First-principles data

formula, symmetry, system, method, remark, result
NiNaO6I, P312, "neutral iodine interstitial, 27 atoms per supercell", PBEsol+DMFT, -, largest persistent d-electron local moment in the paramagnet 1.639 μ_B; largest instantaneous d-shell magnetic moment 1.746 μ_B
Al2Cu3CoHf2, P3m1, "neutral copper vacancy (next to 3 Al, 1 Co, 3 Cu and 4 Hf), 32-atom cell, chemical potentials of the pure elements", PET-OMat-S (machine-learned potential), -, formation energy E_f 1.30 eV
Fe4CoPt3, C2/m, "Ag substituting for Pt (next to 4 Co and 8 Fe), 1 in 12", DFT (r2SCAN), "doubtful: the cells may differ in a second way, such as a distortion that only some of them made, so their differences needn't come from the stated change", substitution energy 1.42 eV
WVC2, P4/mmm, -, vdW-DF-cx, -, electronic DOS in a window of about ±0.4 eV centered on the Fermi energy 0.574 states/eV per atom
Cr6YGe6, P6/mmm, "(10-11) surface plane, 11.6 Å thick", DFT (r2SCAN), -, electronic DOS in a window of about ±0.2 eV centered on the Fermi energy 0.707 states/eV per atom
ordered Mg0.625Zn0.375O, P2/m, "gallium incorporated on the magnesium sublattice (site 3 of 3), 1 out of 10", DFT (r2SCAN), -, unit-cell parameter a 5.210 Å; cell parameter along the b axis 3.010 Å; c 9.982 Å; average distance from the dopant site to its 6 nearest neighbors 2.080 Å; volume change per atom 1.935 %
WNiO4, P2/c, "iron incorporated on the nickel sublattice, 1 out of 4", DFT-PBEsol, -, cell spin magnetic moment 10 μ_B; largest single-site spin moment (m_max) 3.727 μ_B
ordered Mg0.75Zn0.25O, Cm, "gold incorporated on the magnesium sublattice (site 1 of 3), 1 out of 12", DFT (r2SCAN), -, unit-cell parameter a 11.86 Å; cell parameter along the b axis 3.254 Å; c 5.665 Å; average distance from the dopant site to its 4 nearest neighbors 2.220 Å; volume change per atom 2.274 %
Co2Pt2Ni3, C2/m, -, DFT (r2SCAN), -, net magnetic moment μ 1.00 μ_B/atom
MnKO4, Pnma, "(001) surface plane, 7.4 Å thick", DFT (r2SCAN), -, surface energy σ 0.16 J m⁻²
Pt2Ir, P-3m1, "(10-10) surface plane, 12.0 Å thick", DFT (LDA), doubtful: it includes the strain energy of another functional's geometry, surface energy σ 2.51 J m⁻²
Co4IrZr, F-43m, "rhodium incorporated on the cobalt sublattice, 1 out of 16", PBEsol+DMFT, -, largest persistent d-electron local moment in the paramagnet 0.699 μ_B; largest instantaneous d-shell magnetic moment 1.572 μ_B